r2SCAN+rVV10 gives SiMe2(NMe2)2 adsorbed on β-Si3N4(0001) with 6.0 F and 6.0 NH per nm² (adsorbed without dissociation, 0.67/nm²) (remark: not checked against measurements) an adsorbate binding energy Eb (more negative = stronger binding) of -0.53 eV.